Formula  Symmetry  Method  Result
CaMn2Bi2  P2_1/m, no. 11  r²SCAN  V/N 26.5 A^3/atom
CsNaPdP2  Cmcm  r²SCAN+rVV10  lowest optical phonon frequency at Γ 55 cm^-1; highest zone-centre vibrational frequency including the LO shift 509 cm^-1
AlVBPO8  P1, no. 1  r²SCAN  V/N 14.5 A^3/atom
LiAsTe2  Cc, no. 9  r²SCAN+rVV10  magnetic moment 0.00 μB per atom